Simulation summary

* Cl substituting for Ru at the Σ3 (111)[1-10] symmetric tilt grain boundary in CsCl-type RuAl, 1.62 solute atoms per nm²: r²SCAN (remark: not checked against measurements) ΔE_seg, most stable site, referenced to the like site in bulk RuAl (negative for binding) -0.89 eV